Simulation summary

low-density non-crystalline InGaZnO4 (mass density 5.53 g/cm³), Ga atom (bonded to 4 O and 1 H; to 4 O without the defect; 1.80 Å from the defect) at interstitial H (charge -1; as H on metal; nearest metals Zn at 1.7 Å, Ga at 1.8 Å, Zn at 2.2 Å, Ga at 2.9 Å and Ga at 3.1 Å) by HSE06 on r2SCAN geometries (remark: such values missed their lab check; a learned potential made the glass; usually not the lowest form at this charge) → C_Q (e²qQ/h) of ⁷¹Ga -10.8 MHz